Computed values

Calculations on MnTe (P63/mmc) (+1% biaxial strain in the (11-20) plane) with MACE-MPA-0 (machine-learned potential) yield a strain-induced change in total energy of 0.737 meV/atom and a half-trace of the in-plane stress tensor (compression negative) of 0.494 GPa. Calculations on Cd3Se2Te (Cmc21) (-3.6% uniaxial strain along [100]) with bond-order (force field) yield a strain-induced change in total energy of 4.638 meV/atom and a uniaxial stress σ (positive in tension) of -1.715 GPa. With GFN1-xTB (tight binding), we obtain for Al2As3BiGa2 (Pm) (+3% biaxial strain in the (001) plane, other dimensions held) a strain-induced change in total energy of 15.45 meV/atom and a half-trace of the in-plane stress tensor (compression negative) of 2.929 GPa. With SevenNet-0 (machine-learned potential), we obtain for Ni3Sn4 (C2/m) (+1% biaxial strain in the (001) plane) a strain-induced change in total energy of 1.048 meV/atom and a half-trace of the in-plane stress tensor (compression negative) of 0.909 GPa. Calculations on Rb4Ca3CdCl12 (Im-3m) (+1.5% uniaxial strain along [001]) with PET-MAD-S 1.6 (machine-learned potential) yield a strain-induced change in total energy of 1.138 meV/atom and a uniaxial stress σ (positive in tension) of 0.769 GPa. With PET-OMat-S (machine-learned potential), we obtain for HgMnSSe (Cm) (+3% biaxial strain in the (001) plane) (remark: doubtful) a strain-induced change in total energy of 11.17 meV/atom and a half-trace of the in-plane stress tensor (compression negative) of 2.279 GPa. With PET-OMat-S (machine-learned potential), we obtain for a sheet of GaInSSe (+2% uniaxial strain along a shortest lattice vector) a strain-induced change in total energy of 1.916 meV/atom and a uniaxial stress (tension positive) of 0.957 N/m. With PBE, we obtain for SrPt2As2 (P4/nmm) (-1.5% uniaxial strain along [100]) a strain-induced change in total energy of 0.961 meV/atom and a uniaxial stress σ (positive in tension) of -0.935 GPa. Calculations on Ga5P2Bi3 (Imm2) (-4.5% biaxial strain in the (100) plane) with PBE yield a strain-induced change in total energy of 35.45 meV/atom and a half-trace of the in-plane stress tensor (compression negative) of -4.455 GPa. Calculations on B1 ClLi (+3% biaxial strain in the (111) plane, other dimensions held) with SevenNet-0 (machine-learned potential) yield a strain-induced change in total energy of 8.457 meV/atom and a half-trace of the in-plane stress tensor (compression negative) of 2.413 GPa. Calculations on AgInNi (P3m1) (-2% uniaxial strain along [1-100]) with CHGNet 0.3.0 (machine-learned potential) yield a strain-induced change in total energy of -0.230 meV/atom and a uniaxial stress σ (positive in tension) of -0.044 GPa. With SevenNet-l3i5 (machine-learned potential), we obtain for Pd2GeSi (P21/m) (+1.5% biaxial strain in the (010) plane) a strain-induced change in total energy of 1.822 meV/atom and a half-trace of the in-plane stress tensor (compression negative) of 1.227 GPa.